Zr4MnCu (space group P4/mcc) by r2SCAN => minimum Cu–Cu interatomic distance 2.58 Å, minimum Mn–Mn interatomic distance 2.58 Å, shortest Zr–Cu bond length 2.83 Å
sinoite (Si2ON2) by r2SCAN + spin-orbit coupling => energy separation of the spin-split valence bands 0.00 meV, conduction-band spin splitting Δc 0.00 meV
cubic CuFeRh4Se8 (copper iron rhodium selenide) (space group F-43m, No. 216) by r2SCAN => hull distance 0.0 meV atom⁻¹, cohesive energy (E_coh) 4.10 eV atom⁻¹, mass per unit volume 6.96 g/cm³
KPb2F5 (space group Cmcm) by r2SCAN + spin-orbit coupling => energy separation of the spin-split valence bands 0.00 meV, valence-band spin-splitting constant 0.00 eV Å, conduction-band spin splitting Δc 0.00 meV, spin-splitting coefficient α for conduction electrons 0.00 eV Å
monoclinic ScPtP (scandium platinum phosphide) (space group P21/m, No. 11) by r2SCAN => DOS(EF) 0.19 per eV per atom
tetragonal LaIrAsO (space group P4/nmm, No. 129) by r2SCAN => worst-axis ρ0λ 397 ×10⁻¹⁶ Ω m²
triclinic VSbO2F6 (space group P-1, No. 2) by r2SCAN+rVV10 => C24 6.7 GPa, C25 3.8 GPa, C26 -7.9 GPa, C34 1.7 GPa, C35 -7.6 GPa, C36 -0.8 GPa
B1 RbF by r2SCAN shifted to the HSE06 gap => direct optical absorption onset E_onset at 10 μm⁻¹ 8.75 eV, direct-transition absorption coefficient α(589 nm) 0.00 per μm, ideal solar cell efficiency η (thickness L = 0.5 μm, direct absorption) 0.0 %
AuZnGe (space group F-43m) by r2SCAN => volume per atom 18.7 Å^3/atom
monoclinic ordered Ba0.2Ca0.8Te (space group C2/m, No. 12) by r2SCAN+rVV10 => bulk modulus B0 39 GPa
La2MnIr4As3 (space group P-4m2) by r2SCAN => magnetization M 0.00 μB per atom
orthorhombic LaCr2CmO6 (space group Pmc21, No. 26) by r2SCAN+U => average atomic basin volume of lanthanum from Bader analysis 17.1 Å³, average atomic basin volume of chromium from Bader analysis 7.4 Å³, mean atomic basin volume of curium from Bader analysis 16.2 Å³, average atomic basin volume of oxygen from Bader analysis 11.4 Å³
tetragonal intermetallic ScZr2Rh (space group P4mm, No. 99) by r2SCAN => L* value 79, CIELAB red-green coordinate a* 1, CIELAB b* 5, CIELAB chroma 5
monoclinic Tl3U2TiSe6 (thallium uranium titanium selenide) (space group C2/m, No. 12) by r2SCAN+rVV10 => saturation magnetization 0.25 T, Fermi-level spin polarization 100 %
Na2In2SeS3 (space group C2) by r2SCAN+rVV10 => hull distance 62 meV atom⁻¹, cohesive energy (E_coh) 3.47 eV atom⁻¹, mass per unit volume 3.53 g/cm³
monoclinic intermetallic Sc8TiGa2 (space group C2/m, No. 12) by r2SCAN => Ga 4p orbital occupancy per atom 2.8, band center ε_4p − EF of occupied Ga states -2.00 eV
Mg3PdCu2 (space group P4/mmm) by r2SCAN => wavelength at the reflectance minimum 620 nm, reflectance at the dip 72 %
monoclinic Ba6ZnRu2O12 (barium zinc ruthenium oxide) (space group C2/m, No. 12) by r2SCAN => effective mass of electrons along the crystallographic b axis 6.1 m₀, me* along c 19 m₀
hexagonal Hf2TaB6 (hafnium tantalum boride) (space group P6/mmm, No. 191) by r2SCAN => average atomic basin volume of hafnium from Bader analysis 11.1 Å³, average atomic basin volume of tantalum from Bader analysis 12.0 Å³, average atomic basin volume of boron from Bader analysis 8.7 Å³
LiEuH3 (space group Pm-3m) by r2SCAN => reflectivity (450 nm) 14 %, reflectivity (550 nm) 17 %, reflectivity (633 nm) 18 %, reflectivity (650 nm) 18 %
tetragonal LiBaAgAs2 (lithium barium silver arsenide) (space group I-4m2, No. 119) by r2SCAN => fraction of incident sunlight absorbed by an opaque specimen 63 %, light transmittance τv of a 10 nm layer 36 %, width of the hyperbolic frequency range 0.00 eV, average interband dielectric loss factor ε″ over the 800–2500 nm band 7.5
Sr2Al3Ge (space group Pmm2) by r2SCAN => worst-axis ρ0λ 35.4 ×10⁻¹⁶ Ω m²
La4AmN5 (space group I4) by r2SCAN => worst-axis ρ0λ 328 ×10⁻¹⁶ Ω m²
cubic AuIn5Se8 (gold indium selenide) (space group F-43m, No. 216) by r2SCAN+rVV10 => shear modulus 15.8 GPa, Young's modulus E 43.8 GPa, Poisson's ratio 0.39, mass per unit volume 6.39 g/cm³, bulk modulus (K) 65.8 GPa, Ranganathan–Ostoja-Starzewski anisotropy index 3.1